Simulation summary

Crystal, Space group, Case, Theory, Remark, Result
4H-SiC, -, "Ag_Si defect, Si_h site, net magnetic moment 2 μB when the charge is -1 and 1 μB when it is -2", r²SCAN + one-dimensional multiphonon theory with HSE06 coupling, "the spin is unsure; from an extrapolated curve; other routes probably dominate; such values missed their lab check badly, and real capture can be far faster", "electron-capture cross section of the -1 charge state at 300 K, direct multiphonon process 2.3e-20 cm²; direct multiphonon hole capture cross-section at 300 K, charge state -2 1e-22 cm²"
monoclinic ZrO2, P21/c, "Hg on Zr's site, net spin 1 μB at charge -3 and 0 μB at charge -4", HISS + one-dimensional multiphonon theory with HSE06 coupling, "one charge is never the lowest (negative U); it has rearranged away from the named sites; other routes probably dominate; the repulsion is overstated; such values missed their lab check badly, and real capture can be far faster", "electron-capture cross section of the -3 charge state at 300 K, direct multiphonon process 6.1e-22 cm²"
β-Si3N4, P63/m, "Cr on Si's site, net spin 3 μB at charge -1 and 4 μB at charge -2", HSE06 + one-dimensional multiphonon theory, "such values missed their lab check badly, and real capture can be far faster", "electron-capture cross section of the -1 charge state at 300 K, direct multiphonon process 8.2e-21 cm²; electron-capture cross section of the -1 charge state at 150 K, direct multiphonon process 9.2e-22 cm²; electron-capture cross section of the -1 charge state at 450 K, direct multiphonon process 3e-20 cm²; direct multiphonon rate coefficient for electron capture at T = 300 K into the defect with initial charge q = -1 1.1e-13 cm³/s; activation energy of the electron capture cross-section near 300 K, charge state -1 0.08 eV"
monoclinic HfO2, -, "Hg_Hf defect, total spin moment of 1 μB in the +1 charge state and 0 μB in the 0 charge state", HISS + one-dimensional multiphonon theory with HSE06 coupling, "the host also self-traps holes; such values missed their lab check badly, and real capture can be far faster", "direct multiphonon hole capture cross-section at 300 K, charge state 0 2.4e-16 cm²"
2H-AlN, -, "Cd_Al defect, total spin moment of 2 μB in the +1 charge state and 1 μB in the 0 charge state", HSE06 + one-dimensional multiphonon theory, "other routes probably dominate; such values missed their lab check badly, and real capture can be far faster", "direct multiphonon hole capture cross-section at 300 K, charge state 0 1.1e-17 cm²; direct multiphonon hole capture cross-section at 150 K, charge state 0 1.7e-17 cm²; direct multiphonon hole capture cross-section at 450 K, charge state 0 8.4e-18 cm²; hole capture coefficient C_p at 300 K by direct multiphonon capture, initial charge state 0 1e-10 cm³/s; apparent activation energy E_σ for hole capture at charge 0, from the cross-section near 300 K -0.02 eV"
wurtzite GaN, #186, "B_Ga defect, total spin moment of 1 μB in the +1 charge state and 0 μB in the 0 charge state", HISS + one-dimensional multiphonon theory with HSE06 coupling, "from an extrapolated curve; other routes probably dominate; such values missed their lab check badly, and real capture can be far faster", "direct multiphonon hole capture cross-section at 300 K, charge state 0 5e-23 cm²"
wurtzite ZnO, P63mc, "vacancy of Zn, net spin 2 μB at charge 0 and 1 μB at charge -1", HSE06 + one-dimensional multiphonon theory, "the carrier changes its orbital on the way; from an extrapolated curve; near or past the s-wave limit, so it only shows fast capture; such values missed their lab check badly, and real capture can be far faster", "direct multiphonon hole capture cross-section at 300 K, charge state -1 2.8e-13 cm²; direct multiphonon hole capture cross-section at 150 K, charge state -1 4.8e-13 cm²; direct multiphonon hole capture cross-section at 450 K, charge state -1 2.1e-13 cm²; hole capture coefficient C_p at 300 K by direct multiphonon capture, initial charge state -1 2.5e-06 cm³/s; apparent activation energy E_σ for hole capture at charge -1, from the cross-section near 300 K -0.02 eV"
monoclinic InGaZnO4, #10, "Vac_O-H_i, ordered-cation cell, O site, neighbours 1 Ga + 3 In, d_avg = 2.15 Å, M = 0 μB (q = +3), M = 1 μB (q = +2), metastable at q = +2", HISS + one-dimensional multiphonon theory with HSE06 coupling, "one charge is never the lowest (negative U); the pair isn't bound at some charges; an unsure charge correction; from an extrapolated curve; near or past the s-wave limit, so it only shows fast capture; such values missed their lab check badly, and real capture can be far faster", "electron-capture cross section of the +3 charge state at 300 K, direct multiphonon process 1.1e-11 cm²"
bixbyite In2O3, Ia-3, "Cu on In's site, on the In site with 6 O neighbours at a mean 2.19 Å, net spin 2 μB at charge 0 and 1 μB at charge -1, in a metastable form at charge 0", HSE06 + one-dimensional multiphonon theory, "from an extrapolated curve; other routes probably dominate; such values missed their lab check badly, and real capture can be far faster", "electron-capture cross section of the 0 charge state at 300 K, direct multiphonon process 5.8e-17 cm²; electron-capture cross section of the 0 charge state at 150 K, direct multiphonon process 8.1e-17 cm²; electron-capture cross section of the 0 charge state at 450 K, direct multiphonon process 4.6e-17 cm²; direct multiphonon rate coefficient for electron capture at T = 300 K into the defect with initial charge q = 0 1.5e-09 cm³/s; activation energy of the electron capture cross-section near 300 K, charge state 0 -0.01 eV"
monoclinic Ga2O3, -, "C_O defect, 3-fold Ga-coordinated O site, mean distance 1.87 Å, total magnetic moment 1 μB for q = +5 and 0 μB for q = +4", DD-r²SCAN + one-dimensional multiphonon theory with HSE06 coupling, "it has rearranged away from the named sites; the same atoms are lower as another defect; an unsure charge correction; one vibration describes it poorly; other routes probably dominate; depends on where the coupling is taken; such values missed their lab check badly, and real capture can be far faster", "electron-capture cross section of the +5 charge state at 300 K, direct multiphonon process 3.7e-23 cm²"
diamond cubic Si, Fd-3m, "Pt on Si's site next to Sn on Si's site, net spin 1 μB at charge +1 and 0 μB at charge 0", DD-r²SCAN + one-dimensional multiphonon theory with HSE06 coupling, "the spin is unsure; from an extrapolated curve; such values missed their lab check badly, and real capture can be far faster", "direct multiphonon hole capture cross-section at 300 K, charge state 0 2.2e-15 cm²"
diamond-cubic Ge, #227, "Bi_Ge-Vac_Ge, total spin moment of 1 μB in the -2 charge state and 0 μB in the -3 charge state", HSE06 + one-dimensional multiphonon theory, "depends on the cell's size; other routes probably dominate; such values missed their lab check badly, and real capture can be far faster", "electron-capture cross section of the -2 charge state at 300 K, direct multiphonon process 5.4e-18 cm²; electron-capture cross section of the -2 charge state at 150 K, direct multiphonon process 3.1e-19 cm²; electron-capture cross section of the -2 charge state at 450 K, direct multiphonon process 1.6e-17 cm²; direct multiphonon rate coefficient for electron capture at T = 300 K into the defect with initial charge q = -2 1.4e-10 cm³/s; activation energy of the electron capture cross-section near 300 K, charge state -2 0.08 eV"
α-Al2O3, R-3c, "interstitial Rh, net spin 0 μB at charge +3 and 1 μB at charge +2, in a metastable form at charge +3", HSE06 + one-dimensional multiphonon theory, "from an extrapolated curve; other routes probably dominate; such values missed their lab check badly, and real capture can be far faster", "electron-capture cross section of the +3 charge state at 300 K, direct multiphonon process 2.9e-23 cm²; electron-capture cross section of the +3 charge state at 150 K, direct multiphonon process 2.3e-23 cm²; electron-capture cross section of the +3 charge state at 450 K, direct multiphonon process 1.2e-22 cm²; direct multiphonon rate coefficient for electron capture at T = 300 K into the defect with initial charge q = +3 5.5e-16 cm³/s; activation energy of the electron capture cross-section near 300 K, charge state +3 0.06 eV"
monoclinic HfZrO4, #7, "Vac_O defect, O position, neighbour shell 2 Hf + 2 Zr averaging 2.19 Å, spin moment 1 μB at q = +1, 0 μB at q = 0, metastable at q = +1", DD-r²SCAN + one-dimensional multiphonon theory with HSE06 coupling, "other routes probably dominate; such values missed their lab check badly, and real capture can be far faster", "electron-capture cross section of the +1 charge state at 300 K, direct multiphonon process 1.2e-17 cm²"
alpha-quartz SiO2, #154, "Ag_i defect, spin state with total moment 1 μB for defect charge 0 and 0 μB for defect charge -1, metastable form of the defect at charge -1", HSE06 + one-dimensional multiphonon theory, "one charge is never the lowest (negative U); near or past the s-wave limit, so it only shows fast capture; such values missed their lab check badly, and real capture can be far faster", "electron-capture cross section of the 0 charge state at 300 K, direct multiphonon process 4.2e-14 cm²; electron-capture cross section of the 0 charge state at 150 K, direct multiphonon process 4.5e-14 cm²; electron-capture cross section of the 0 charge state at 450 K, direct multiphonon process 4.4e-14 cm²; direct multiphonon rate coefficient for electron capture at T = 300 K into the defect with initial charge q = 0 7e-07 cm³/s; activation energy of the electron capture cross-section near 300 K, charge state 0 0.00 eV"
zincblende SiGe, -, "C_i defect, ordered alloy, total magnetic moment 0 μB for q = 0 and 1 μB for q = -1", r²SCAN + one-dimensional multiphonon theory with HSE06 coupling, "from an extrapolated curve; other routes probably dominate; such values missed their lab check badly, and real capture can be far faster", "direct multiphonon hole capture cross-section at 300 K, charge state -1 1.7e-19 cm²"